[dielectric-dependent range-separated hybrid r2SCAN] CN on S's site in free-standing monolayer 2H-WS2 (remark: such values missed their lab check): trap level Et − Ev (1+/0) = 1.00 eV, trap depth Ec − Et (1+/0) = 1.93 eV, (+1/0) charge transition level relative to the vacuum level = -5.43 eV, trap level Et − Ev (0/1−) = 2.13 eV, trap depth Ec − Et (0/1−) = 0.79 eV, (0/-1) charge transition level relative to the vacuum level = -4.30 eV